Simulation summary

| formula | system | theory | remark | wall energy [mJ/m²] | mean DW motion barrier, flat wall, one step, O kept in its cation tetrahedron [mJ/m²] |
|---|---|---|---|---|---|
| 180° (010) wall between ferroelectric domains of Pca21 orthorhombic Hf0.806Ti0.194O2 | tetragonal component conserved, polar layers matched across the boundary, one sample of random alloy disorder on 216 sites | PBEsol on r²SCAN+rVV10 geometries | not checked against measurements | 230 | 56 |